Computed values

We ran r2SCAN+rVV10 on the (100) surface of tetragonal SrIr<sub>2</sub>In<sub>2</sub> in P4/nmm (film 4.5 angstroms in thickness) (remark: doubtful: it includes the strain energy of another functional's geometry) and found that its specific surface energy is 1.0 J/m2.
When BaIrPdO6 in P312 is calculated with GGA-PBEsol, the calculated band gap is 0.0 eV.
When YHfNi in P4/nmm is calculated with MACE-MPA-0 (machine-learned potential), the lowest optical-branch frequency at the BZ center (negative for an imaginary mode) is 76.08 cm⁻¹.
When monoclinic Ba<sub>4</sub>TeI<sub>4</sub> in C2/m is calculated with MACE-MPA-0 (machine-learned potential), the lowest optical-branch frequency at the BZ center (negative for an imaginary mode) is 24.18 cm⁻¹.
When monoclinic Hf<sub>2</sub>ZrScAl<sub>6</sub> in C2 is calculated with PET-OMat-S (machine-learned potential), the transverse sound velocity v<sub>t</sub> of the polycrystalline aggregate is 3.279 km/s and the Debye temperature (elastic) is 408.5 K.
We ran HISS on rhombohedral Pd<sub>3</sub>Au<sub>3</sub>Ag<sub>3</sub>In<sub>4</sub>Sn<sub>2</sub> in R3 and found that its volume per atom is 20 A^3/atom.
When a neutral titanium monovacancy (6-fold site) in monoclinic HfTi<sub>2</sub>VO<sub>8</sub> in Cm (36-atom simulation cell) is calculated with GGA-PBEsol, the total magnetic moment per cell is 1 μB and the largest on-site spin moment is 0.301 μB.
We ran HISS+SOC on NaRaIrH6 in F-43m and found that its calculated band gap is 4.7 eV.
We ran vdW-DF-C09 on Te2Se in R3m and found that its volume per atom is 31 A^3/atom.
When a neutral copper monovacancy in triclinic ScCu<sub>2</sub>Zn<sub>10</sub> in P-1 (26-atom cell, chemical potentials of the pure elements) is calculated with r²SCAN, the ΔE<sub>f</sub> is 1.0 eV.
When a phosphorus dopant on an oxygen site (5-fold site) in paraelectric barium aluminate (1-in-24 replacement) is calculated with r²SCAN, the total magnetic moment per cell is 1 μB and the largest on-site spin moment is 0.432 μB.
When a neutral In vacancy in Zr4InSiC2 in P-6m2 (32-atom cell, from the pure elements) is calculated with r2SCAN+D3(BJ)-ATM, the ΔE<sub>f</sub> is 3.0 eV.
We ran HSE06 on the (100) surface of ZrNi2In5 in I4/mmm (8.6 Å film) and found that its density of states within about 0.2 eV of the Fermi energy is 0.486 states/eV per atom.
When a neutral magnesium monovacancy (4-fold site) in tetragonal Mg<sub>3</sub>Si<sub>2</sub> in P4/mbm (40-atom simulation cell) is calculated with r2SCAN+SOC, the density of states within about 0.4 eV of the Fermi energy is 0.251 states/eV per atom.
When the (11-20) surface of rhombohedral CsCeS<sub>2</sub> in R-3m (film 4.2 angstroms in thickness) is calculated with rMS-RPBEl, the total magnetic moment per atom is 0.2 Bohr magnetons per atom.
We ran r2SCAN+D3(BJ) on the (001) surface of orthorhombic TaNb<sub>2</sub>Mo<sub>2</sub>Si<sub>10</sub> in Fmmm (film 11.4 angstroms in thickness) and found that its density of states within about 0.2 eV of the Fermi energy is 0.469 states/eV per atom.
When a neutral cesium monovacancy in tetragonal CsKNa<sub>2</sub>Te<sub>2</sub> in P4mm (24-atom simulation cell) is calculated with DD-PBE0, the calculated gap between the highest occupied and lowest unoccupied levels is 0.000 eV.
We ran r²SCAN on orthorhombic MgZr<sub>5</sub>ScSn in Amm2 and found that its average distance from Sc to its 12 nearest neighbors is 3.172 Å.
We ran HSE06 on tetragonal Ti<sub>4</sub>CuBi<sub>2</sub> in I4/mcm (remark: doubtful: it includes the strain energy of another functional's geometry) and found that its formation enthalpy is -0.1 eV atom⁻¹.
When Te substituting for P in As5P in Aem2 (1 in 6) is calculated with rev-vdW-DF2, the ΔE<sub>sub</sub> is 0.3 eV.
When a ruthenium dopant on an osmium site in tetragonal GdOs<sub>2</sub>Si<sub>2</sub> in I4/mmm (1-in-10 replacement) is calculated with HSEsol, the density of states within about 0.4 eV of the Fermi energy is 0.370 states/eV per atom, the spin polarization near E<sub>F</sub> is -3.59 %, the total magnetic moment per cell is 36.23 μB and the largest on-site spin moment is 7.141 μB.
We ran LDA on a palladium dopant on a cobalt site (next to 4 Co, 2 Ir and 6 Ni) in orthorhombic IrCo<sub>6</sub>Ni<sub>5</sub> in Cmmm (1-in-18 replacement) and found that its density of states within about 0.4 eV of the Fermi energy is 1.335 states/eV per atom, its spin polarization near E<sub>F</sub> is -47.57 %, its total magnetic moment per cell is 39.37 μB and its largest on-site spin moment is 1.633 μB.
When monoclinic In<sub>5</sub>AlAs<sub>3</sub>PSb<sub>2</sub> in Pm is calculated with PET-OMAD-S (machine-learned potential), the Hill shear modulus is 24.20 GPa, the polycrystalline Young's modulus (Hill) is 62.77 GPa, the ω<sub>max</sub>(Γ) of the simulation cell is 341.1 cm⁻¹, the energy relative to the composition-weighted average of In<sub>5</sub>AlP<sub>4</sub>Sb<sub>2</sub> and In<sub>5</sub>AlAs<sub>4</sub>Sb<sub>2</sub> in their Pm forms is 0.907 meV/atom, the isotropic Poisson ratio (VRH) is 0.297 and the empirical Vickers hardness estimate is 3.654 GPa.
When the (110) surface of tetragonal Sc<sub>5</sub>CoNi<sub>4</sub> in P4/mmm (film 6.6 angstroms in thickness) is calculated with HSE06 (remark: doubtful: it includes the strain energy of another functional's geometry), the specific surface energy is 1.5 J/m2.